{"compound": "TiUMnO6", "space_group": "P312", "method": "r²SCAN+U", "enthalpy of formation [eV atom⁻¹]": -2.94}
{"compound": "PbYNa", "space_group": "P63/mmc", "method": "DFT (r2SCAN)", "enthalpy of formation [eV atom⁻¹]": -0.53}
{"compound": "1T-VCl2", "space_group": "P-3m1", "method": "r²SCAN+rVV10", "enthalpy of formation [eV atom⁻¹]": -1.77, "experiment": "formation enthalpy -1.59 eV/atom (CdI2 type, 298 K)"}
{"compound": "CsNaBe2O3", "space_group": "P-1", "method": "r²SCAN+rVV10", "enthalpy of formation [eV atom⁻¹]": -2.30}